DFT results

La3In2Ga (No. 164), +1.6% biaxial strain in (11-20), no Poisson relaxation by DFT-LDA → calculated E_gap 0.00 eV
ZnGa2Se4 (No. 227), -4.5% [110] uniaxial strain by r2SCAN meta-GGA → calculated E_gap 0.62 eV; vs experiment: unstrained ZnGa2Se4 (phase not stated): band gap = 2.2 eV (298 K, approximate)